First-principles data

r2SCAN+rVV10 predicts that the band of the symmetric N-C stretch of CH3 bonded to N (one mode per cell) at the reacting site before the step O-Hf(C5H5)(NMe2)(OH)* + H2O → O-Hf(C5H5)(OH)2* + HNMe2 (earlier: HfCp(NMe2)3 binds at O-H and loses NMe2 as HNMe2, then H2O replaces the grafted group's NMe2 with OH, releasing HNMe2) on α-cristobalite SiO₂(101) surface with 4.9 single silanol groups per nm² (1.6 nm² surface cell) (remark: not checked against measurements) has an out-of-plane IR intensity per cell of 74 km/mol.
DFT-PBEsol predicts that the band of the O-C stretch of CH bonded to two C and O (mixed with the C-C stretch of CH3 bonded to C; one mode per cell) at the reacting site before the step O-AlMe(OiPr)* + H2O → O-Al(OH)(OiPr)* + CH4 (earlier: AlMe2(OiPr) monomer binds at O-H and loses Me as CH4) on a-InGaZnO₄ with 6.9 surface OH sites per nm² (1.2 nm² surface cell) (remark: not checked against measurements; one small patch, and a learned potential made the glass) has an out-of-plane IR intensity per cell of 16 km/mol.